{"formula": "V3Rh2Pt", "sg": "P4/mmm", "xc": "HSE12s", "computed electronic band gap [eV]": 0.00}
{"formula": "Rb3CuI2", "sg": "Immm", "xc": "HSE03", "remark": "doubtful", "conduction-band effective mass [m_e]": 0.70}